Simulation summary

Q: What does OFR2 give for a neutral Pt(Au) center in AuPt3Sr2Si4 [P-4m2] (40-atom host supercell, chemical potentials taken from the elemental phases) (remark: doubtful: it includes the strain energy of another functional's geometry)?
A: The ΔEf is -1.0 eV.